Computed values

- monoclinic LaDy3S6 [P2_1/m], 600 K: r²SCAN frequency at 50% cumulative lattice thermal conductivity 42 cm^-1, frequency at 90% cumulative lattice thermal conductivity 103 cm^-1
- Mn3SnO8 [P63mc], at 600 K: r2SCAN+U frequency at 50% cumulative lattice thermal conductivity 79 cm^-1, frequency at 90% cumulative lattice thermal conductivity 206 cm^-1
- orthorhombic Mg2(SeO3)F2 [Pnma], 300 K: r²SCAN frequency at 50% cumulative lattice thermal conductivity 72 cm^-1, frequency at 90% cumulative lattice thermal conductivity 225 cm^-1
- tetragonal AgAlSe2 [P-4m2], 300 K: r2SCAN+rVV10 frequency at 50% cumulative lattice thermal conductivity 69 cm^-1, frequency at 90% cumulative lattice thermal conductivity 156 cm^-1
- Na8SnP4 [Fd-3m], at 300 K: r²SCAN frequency at 50% cumulative lattice thermal conductivity 30 cm^-1, frequency at 90% cumulative lattice thermal conductivity 124 cm^-1
- cubic AlCr4S8 [F-43m], 300 K: r²SCAN frequency at 50% cumulative lattice thermal conductivity 60 cm^-1, frequency at 90% cumulative lattice thermal conductivity 157 cm^-1
- triple perovskite Ba3CoTa2O9, 300 K: r2SCAN+U frequency at 50% cumulative lattice thermal conductivity 70 cm^-1, frequency at 90% cumulative lattice thermal conductivity 305 cm^-1
- triclinic TiTaV2O6 [P1], 300 K: r2SCAN+U frequency at 50% cumulative lattice thermal conductivity 63 cm^-1, frequency at 90% cumulative lattice thermal conductivity 166 cm^-1